{"compound": "ferroelectric o-phase (Pca21) Hf0.5Zr0.5O2 (001) layer between two grounded Ti-terminated TiN (111) contacts", "system": "8 cation planes thick, ordered alloy, rock-salt TiN strained to fit the film, abrupt single-domain model, polarization counted from cubic fluorite, with 1/2 O removed for each outermost cation at its top interface, polarized away from the top interface, at the interface that the polarization points toward", "method": "r2SCAN+rVV10", "remark": "not checked against measurements; the film became distorted at an interface; the film reconstructed here", "distance from the film's outermost cations to the electrode's first plane [Å]": 2.64, "buckling of the electrode's first plane [Å]": 0.21, "Bader charge of the nearer half of the electrode [e/nm²]": 5.88, "mean Bader charge of the film's outermost O [e]": -1.42, "greatest height of the film's O beyond its outermost cations [Å]": 1.55}
{"compound": "(001)-oriented polar orthorhombic Hf0.5Zr0.5O2 (space group Pca2_1) between short-circuited (110)-oriented tungsten electrodes", "system": "8 cation planes thick, ordered alloy, bcc W strained to fit the film, abrupt single-domain model, polarization counted from cubic fluorite, with 1 O removed for each outermost cation at its top interface, polarized toward the top interface, at the interface that the polarization points toward", "method": "r2SCAN+rVV10", "remark": "not checked against measurements; the film reconstructed here", "distance from the film's outermost cations to the electrode's first plane [Å]": 2.42, "buckling of the electrode's first plane [Å]": 0.24, "Bader charge of the nearer half of the electrode [e/nm²]": -5.04}